When the (100) surface of Bi(TeO3)I [P21/c] (ending in I over Te, from the bulk band edges) is calculated with HSE, the ionisation energy is 6.81 eV.
When the TlFe2S3(10-1) surface [P2_1/m, #11] (Tl-terminated, with S beneath, from the bulk band edges) is calculated with r²SCAN, the ionisation energy is 5.41 eV.
We ran HSE on the C2H3KS3(101) surface [P2_1/c, #14] (H-terminated, with H (out of CH), CH (out of KCHS), S, S, KS (out of KCHS), C (out of CH) and H beneath, from the bulk band edges) and found that its ionisation energy is 5.75 eV.
When the (001) face of rubidium pentasulfide (Rb2S5) [P2_12_12_1, #19] (Rb-terminated, with S beneath, from the bulk band edges) is calculated with HSE, the ionisation energy is 4.14 eV.
When the (100) surface of Mn2Si(P2O7)2 [C2/c] (ending in Mn over O, from the bulk band edges) is calculated with HSE, the ionisation energy is 6.64 eV.
When the (331) surface of cubic Rb2TiF6 [Fm-3m] (ending in 2 F over RbF, from the bulk band edges) is calculated with r²SCAN, the ionisation energy is 9.03 eV.
When the MgVO3(101) surface [Cmcm, #63] (MgVO3-terminated, with MgVO3 beneath, from the bulk band edges) is calculated with r2SCAN+U, the ionisation energy is 5.07 eV.
We ran HSE on the (11-20) surface of CsMnI3 [P63/mmc] (ending in half a plane of I over CsMnI, from the bulk band edges) and found that its ionisation energy is 6.36 eV.